Calculated properties

1. SrCaGeO4 [Cmcm]: rigid-ion Morse (force field) VRH shear modulus G 69.21 GPa, VRH Young's modulus 179.0 GPa, isotropic Poisson ratio (VRH) 0.293, vL (polycrystal) 6.853 km s⁻¹, transverse wave speed cT in a polycrystalline solid 3.707 km s⁻¹, elastic-constant Debye temperature TD 531.4 K